Calculated properties

Within DFT (r2SCAN), Ga4InP2Sb3 (R3m) is found to have a lattice constant a of 4.213 Å, a lattice constant c of 51.61 Å, a density of 5.155 g/cm³, a mean distance to the nearest neighbour of 2.498 Å, a shortest distance from In to its first shell of neighbours of 2.574 Å and a longest distance from In to its first shell of neighbours of 2.835 Å. Sn2Mo2CGe3 (Pmm2) was studied in PET-OMat-S (machine-learned potential), where its formation energy equals 0.63 eV per atom. NbHfAs (P4/nmm) was studied in PET-OMAD-S (machine-learned potential) (remark: without LO-TO splitting), where its highest zone-center phonon frequency equals 268 cm⁻¹. Within PBEsol+DMFT, IrCrTe (Cmcm) (+1.2% shear deformation between [010] and [001]) is found to have a largest lasting moment of a d shell in the paramagnet of 0.228 μB, a largest instantaneous moment of a d shell of 2.005 μB and a mass enhancement of the quasiparticles of 1.244.